Sc2NiIr3Si4 (P-4m2) by r²SCAN → E_form -0.95 eV/atom
ZnZr5 (P4/mmm, No. 123) by r²SCAN → E_form -0.06 eV/atom
TiCuSrSe3 (Cmcm, No. 63) by r²SCAN → E_form -1.39 eV/atom
AlGa2Ir2FeTi3 (Amm2, No. 38) by r²SCAN → E_form -0.71 eV/atom
Nb5AlAs2 (I4/mcm) by r²SCAN → E_form -0.59 eV/atom
AlCaLiSi2 (I-4m2, No. 119) by r²SCAN → E_form -0.40 eV/atom
Al3IrY4 (Pmm2, No. 25) by r²SCAN → E_form -0.58 eV/atom
ice XI (water) by r²SCAN+rVV10 → E_form -1.06 eV/atom; vs experimental value: H2O (ice, P63/mmc): formation enthalpy -292.05 kJ/mol (298 K)
GaPd2Mg2Sc5 (P4/mbm, No. 127) by r²SCAN → E_form -0.51 eV/atom
AuSc4SiC2 (P-6m2, No. 187) by r²SCAN → E_form -0.67 eV/atom
ZnAg2Cu (P4mm, No. 99) by r²SCAN → E_form 0.00 eV/atom
La2Pd3AuSi4 (P-4m2) by r²SCAN → E_form -0.88 eV/atom
ZnLiNa3TeO6 (C2, No. 5) by r²SCAN → E_form -1.75 eV/atom
Ir4RhLa8 (R-3m, No. 166) by r²SCAN → E_form -0.70 eV/atom
ScTaFe2 (Fm-3m) by r²SCAN → E_form 0.01 eV/atom
C11H18BNO5 (P21, No. 4) by r²SCAN+rVV10 → E_form -0.48 eV/atom